DFT results

At the HSE06 on r2SCAN geometries level, an O vacancy (charge +1; the missing O was bonded to 2 Ga and 1 Zn; nearest metals Ga at 1.7 Å, Zn at 2.0 Å, Ga at 2.6 Å, Zn at 3.4 Å and Ga at 3.5 Å) in a-InGaZnO (In:Ga:Zn = 1:2:1) (remark: not checked against measurements; a learned potential made the glass; this form is never the stable one in HSE06) shows a square root of the second central moment of the full EPR spectrum due to In, Ga and H hyperfine interactions of 138.2 mT, an RMS field spread σB of the whole In, Ga and H EPR hyperfine pattern about its center of gravity (largest single-nucleus contribution excluded) of 6.6 mT and a participation ratio P of the spin distribution (~170-atom cell, whole cell = 1) of 0.020.